Simulation summary

Crystal, System, Theory, Remark, Result
a-La2O3/a-HfO2 interface with a nearby oxygen vacancy, "a-La2O3 side, 1.2 Å from interface 1, local coordination 1 Hf + 3 La", HSE, one site in one model; includes a wider rearrangement of the stack; not converged with the cell's size; a lower structure may be missing; this method missed its lab check, U_eff = E(q+1) + E(q−1) − 2E(q) at q = +1 0.25 eV
Al_Si near the interface of SiO2 with the polar (0001) and (000-1) faces of 4H-SiC, "1.3 Å into the amorphous SiO2 from interface 2, the C face, (000-1), of 4H-SiC against SiO2, at a site bonded to 1 C + 3 O", HISS, one site in one model; the same calculation in HSE06 missed its lab check, U_eff = E(q+1) + E(q−1) − 2E(q) at q = 0 0.29 eV
Si on Al's site near the interface of amorphous Al2O3 on amorphous SiO2, "1.7 Å into the amorphous Al2O3 from interface 2, at a site bonded to 4 O", HSE, one site in one model; includes a wider rearrangement of the stack; not converged with the cell's size; an unsure charge correction; this method missed its lab check, U_eff = E(q+1) + E(q−1) − 2E(q) at q = 0 -1.60 eV
Ga dangling bond with two Sb and one O back-bond near the Al2O3/Ga-terminated GaSb(001) interface, "0.0 Å into the GaSb from interface 1, its upper cation-terminated (001) face against Al2O3", TASK, one site in one model; the same calculation in HSE06 failed its lab check on Si and SiC, U_eff = E(q+1) + E(q−1) − 2E(q) at q = 0 0.02 eV
"Al vacancy near the SiO2/Al0.25Ga0.75N interface, polar faces of Al0.25Ga0.75N", "IF 1, metal-face (0001) Al0.25Ga0.75N against SiO2, depth 5.9 Å in Al0.25Ga0.75N, NN: 4 N", HISS, one site in one model; not converged with the cell's size; an unsure charge correction; a broken-symmetry spin state; the same calculation in HSE06 missed its lab check, U_eff = E(q+1) + E(q−1) − 2E(q) at q = -1 0.61 eV
a Si vacancy near the interface of SiO2 on Si(111), "1.9 Å into the Si from interface 1, at a site bonded to 4 Si", r²SCAN, one site in one model; a lower electronic state wasn't relaxed; a nearby site is lower; a lower state of another sort isn't counted; the same calculation in HSE06 missed its lab check, U_eff = E(q+1) + E(q−1) − 2E(q) at q = +1 0.19 eV
near-interface hydrogen interstitial in a-SiO2/ML-MoS2, "interface 2, 0.4 Å deep in monolayer MoS2, binds 1 O when in charge state +1 and 1 S when in charge state -1", r2SCAN+rVV10, one site in one model; includes a wider rearrangement of the stack; the same calculation in HSE06 missed its lab check, U_eff = E(q+1) + E(q−1) − 2E(q) at q = 0 -0.06 eV
interstitial H near the interfaces of the HfO2/SiO2 stack on Si(110), "depth 3.4 Å in Si at interface 1 (top (110) Si face against SiO2), bonded to 2 Si in charge state +1 and to 1 Si in charge state -1", HISS, one site in one model; its depth differs with its charge; the same calculation in HSE06 missed its lab check, U_eff = E(q+1) + E(q−1) − 2E(q) at q = 0 0.07 eV